Computed values

Compound & Symmetry & Case & Method & Result & expt. \\
\hline
orthorhombic Hf$_{3}$N$_{4}$ & Pnma & - & r2SCAN & density 10.63 g cm⁻³; cohesive energy 7.29 eV per atom & Hf3N4 (cubic (c-Hf3N4), I-43d): density 13.06 g/cm³ \\
orthorhombic YGa$_{3}$N$_{4}$ & Pca2$_{1}$ & - & r2SCAN & density 5.86 g cm⁻³; formation energy with respect to competing phases 56 meV per atom; cohesive energy 4.90 eV per atom & - \\
triclinic Mo$_{5}$Si$_{2}$ & P$\bar{1}$ & - & r2SCAN & density 8.76 g cm⁻³; formation energy with respect to competing phases 67 meV per atom; cohesive energy 5.64 eV per atom; Fermi-level density of states 0.51 per eV per atom & - \\
La2BiS5 & P-1 & - & r2SCAN+rVV10 & density 5.40 g cm⁻³; formation energy with respect to competing phases 36 meV per atom; cohesive energy 5.02 eV per atom & - \\
monoclinic Rb$_{13}$Fe$_{17}$O$_{32}$ & C2 & - & r2SCAN+U & density 4.06 g cm⁻³; formation energy with respect to competing phases 55 meV per atom & - \\
monoclinic CrVF$_{8}$ & C2/m & - & r2SCAN+U+rVV10 & density 3.62 g cm⁻³; formation energy with respect to competing phases 116 meV per atom & - \\
monoclinic Gd$_{2}$SnO$_{5}$ & Cm & - & r2SCAN+rVV10 & density 7.68 g cm⁻³; formation energy with respect to competing phases 71 meV per atom; cohesive energy 6.37 eV per atom & - \\
tetragonal W$_{2}$ReSi & P4$_{2}$/mmc & - & r2SCAN & density 16.56 g cm⁻³; formation energy with respect to competing phases 182 meV per atom; cohesive energy 7.03 eV per atom; Fermi-level density of states 0.46 per eV per atom & - \\
InAlN2 & P3m1 & no spin & r2SCAN+rVV10 & density 5.49 g cm⁻³; cohesive energy 4.78 eV per atom & - \\
Ca3PtAs2 & Pnma & - & r2SCAN & density 5.33 g cm⁻³; formation energy with respect to competing phases 37 meV per atom; cohesive energy 4.19 eV per atom & - \\
trigonal WO$_{3}$ & P31c & - & r2SCAN+rVV10 & density 6.58 g cm⁻³; formation energy with respect to competing phases 24 meV per atom; cohesive energy 6.52 eV per atom & WO3 (P21/c): density 7.16 g/cm³ (specific gravity), cohesive energy 2439.8 kJ/mol (standard enthalpy of atomisation at 298 K) \\
tetragonal Sc$_{2}$Mo$_{3}$ & I4/mmm & - & r2SCAN & density 6.70 g cm⁻³; cohesive energy 4.91 eV per atom; Fermi-level density of states 0.715 per eV per atom & - \\
orthorhombic Li$_{5}$BiO & Cmme & - & r2SCAN & density 4.00 g cm⁻³; cohesive energy 2.98 eV per atom & - \\
P2O5 & P21 & - & r2SCAN+rVV10 & density 2.51 g cm⁻³; cohesive energy 5.15 eV per atom & P2O5 (hexagonal, R3c): cohesive energy 4.9512 eV per atom (0 K); P2O5 (phase not stated): density 2300 kg/m³ (298 K) \\
cubic Fe$_{3}$GeH & Pm$\bar{3}$m & - & r2SCAN & density 7.79 g cm⁻³; formation energy with respect to competing phases 63 meV per atom; cohesive energy 4.04 eV per atom; Fermi-level density of states 0.48 per eV per atom & - \\
Ni2AlZr2N5 & Pm & - & r2SCAN & density 4.87 g cm⁻³; formation energy with respect to competing phases 107 meV per atom; cohesive energy 5.89 eV per atom & - \\